Ti2AlN in #194 (+1.12% shear strain between [0001] and [11-20]) was studied in r²SCAN, where its electrical resistivity at 300 K equals 18.5 μΩ-cm. In the lab, unstrained Ti2AlN (MAX phase, P63/mmc) shows a resistivity of 25 μΩ cm (300 K, residual resistivity ratio 8.5).
La2AsTe in #160 was studied in r²SCAN, where its electrical resistivity at 300 K equals 68.8 μΩ-cm.
Within GGA-PBEsol, LaRhP in #109 is found to have an electrical resistivity at 300 K of 82.4 μΩ-cm.
Ti2CdC in #194 was studied in GGA-PBEsol, where its electrical resistivity at 300 K equals 17.2 μΩ-cm.
Sr2LaAl9 in #166 was studied in GGA-PBEsol, where its electrical resistivity at 300 K equals 35.3 μΩ-cm.
ScAgCuAl in F-43m was studied in GGA-PBEsol, where its electrical resistivity at 300 K equals 17.0 μΩ-cm.
ScPtNiCu in Pmmm was studied in r²SCAN, where its electrical resistivity at 300 K equals 15.2 μΩ-cm.
V4InC2Sb in P-6m2 was studied in r²SCAN, where its electrical resistivity at 300 K equals 51.8 μΩ-cm.
Within GGA-PBEsol, Ir2RhAg in #25 is found to have an electrical resistivity at 300 K of 13.1 μΩ-cm.
WNi3 in #194 was studied in r²SCAN, where its electrical resistivity at 300 K equals 39.8 μΩ-cm.
Within GGA-PBEsol, Ta4NbVC3 in #156 is found to have an electrical resistivity at 300 K of 26.1 μΩ-cm.
Within GGA-PBEsol, LaZn2GaGe in #44 is found to have an electrical resistivity at 300 K of 32.9 μΩ-cm.
Ti2MoB2 in #127 was studied in r²SCAN, where its electrical resistivity at 300 K equals 13.3 μΩ-cm.
Within r²SCAN, MoAg in #38 is found to have an electrical resistivity at 300 K of 66.1 μΩ-cm.
Pd4CuIn3 in #123 was studied in r²SCAN, where its electrical resistivity at 300 K equals 8.6 μΩ-cm.
Within GGA-PBEsol, AgNiIn3 in #156 is found to have an electrical resistivity at 300 K of 10.7 μΩ-cm.
Within r²SCAN, LaIrPt in #74 is found to have an electrical resistivity at 300 K of 43.0 μΩ-cm.
Within GGA-PBEsol, TiZr2N3 in #194 is found to have an electrical resistivity at 300 K of 28.5 μΩ-cm.
Pt4AuCuSn2 in #38 (on the lattice of Ni4AuCuSn2) was studied in GGA-PBEsol, where its electrical resistivity at 300 K equals 9.5 μΩ-cm.
SrZn2Ag3 in #191 was studied in r²SCAN, where its electrical resistivity at 300 K equals 9.6 μΩ-cm.
Within GGA-PBEsol, V3PdN in #221 is found to have an electrical resistivity at 300 K of 30.4 μΩ-cm.
TiW in #74 was studied in r²SCAN, where its electrical resistivity at 300 K equals 23.7 μΩ-cm.
TaMo3 in Cmcm was studied in r²SCAN, where its electrical resistivity at 300 K equals 4.8 μΩ-cm.
NbRuMo4 in #65 was studied in r²SCAN, where its electrical resistivity at 300 K equals 21.4 μΩ-cm.